DFT results

InGaZnO4 quenched into the amorphous state at 3 K ps⁻¹, In atom (bonded to 5 O; 3.88 Å from the defect) at an O vacancy holding one H (charge +1; as H on metal; the missing O was bonded to 1 In, 1 Ga and 2 Zn; nearest metals Zn at 1.7 Å, Zn at 1.8 Å, Ga at 2.1 Å, In at 3.0 Å and Zn at 3.2 Å); DFT (r2SCAN) (remark: such values missed their lab check, which had only other elements; a learned potential made the glass; includes a lasting rearrangement of the glass); quadrupole coupling C_Q of ¹¹⁵In: 92 MHz; field-gradient asymmetry η: 0.85
methylated a-SiO2 slab modeling SiOCH, bearing 2.8 Si-CH3 groups and 1.4 OH groups per nm², reaction Ru(tmm)(CO)3 → Ru(tmm)(CO)2* + CO (Ru(tmm)(CO)3 = tricarbonyl(trimethylenemethane)ruthenium) at a full inhibitor layer of butyltrihydroxysilane (bound by Si(nBu)(OH)3 → SiC4H11O3* + H*; 2.8 per nm²), 1.45 nm² cell, gas at 10 Pa; transition-state theory on HSE06-D3(BJ)//r2SCAN+rVV10 (remark: not checked against measurements; a surface atom is drawn up, over an unknown barrier; an unconfirmed saddle; one patch of a glass that a learned potential made; the slab may have a lower form; with estimated vibrations); log10 of the rate constant of the reaction from the adsorbed state in s⁻¹ (250 °C): -7.7